Calculated properties

compound & system & theory & remark & reaction energy for chemisorption from the gas, with reaction at the surface (negative = exothermic) [eV] \\
\hline
adsorption structure of MoF₆ on bare, non-hydroxylated m-HfO₂(001) & coverage 0.95 per nm², reacted: split into MoF4 (on Hf and O) and 2 × F (on Hf), 2 Mo-F bonds opened & rev-vdW-DF2//r2SCAN+rVV10 & not checked against measurements; the surface is metastable, as it has a lower form; other products may be lower & -4.77 \\
InMe3 adsorbed on Ge(100)-(2×1), with one SH and one H on each dimer, and every SH on the same side of the row & coverage 0.78 per nm², reacted: split into InC2H7S (with SH from the surface, on S) and CH3 (on Ge), 1 In-C bond opened & r2SCAN+rVV10 & not checked against measurements; other products may be lower & -1.31 \\
AlMe2(OiPr) adsorbed on bare GaN(10-10) & coverage 1.01 per nm², reacted: split into AlC4H10O (on Ga and N) and CH3 (on Ga), 1 Al-C bond opened & RPBE-D3//r2SCAN+rVV10 & not checked against measurements; counts from the monomer, though the vapour can be largely dimers; other products may be lower & -3.67 \\
SiHMe3 adsorbed on hydroxylated bixbyite In2O3(111), with 3.4 bridging OH per nm² & coverage 0.56 per nm², reacted: split into SiC3H9 (on O) and H (on O), 1 Si-H bond opened & rev-vdW-DF2//r2SCAN+rVV10 & not checked against measurements; electrons probably enter the slab's conduction band, so it's sensitive to the cell and method; other products may be lower & -1.56 \\
acetic acid adsorbed on bare anatase TiO2(001) & coverage 0.78 per nm², reacted: split into C2H3O2 (on Ti) and H (on O), 1 O-H bond opened & HSE06-D3//r2SCAN+rVV10 & the real surface's reconstruction is left out; the surface is metastable, as it has a lower form; other products may be lower & -2.95 \\
InMe3 adsorbed on bare β-Si3N4(10-10) & coverage 0.76 per nm², reacted: split into InCH3 (on N) and 2 × CH3 (on Si), 2 In-C bonds opened & r2SCAN+rVV10 & not checked against measurements & -7.38 \\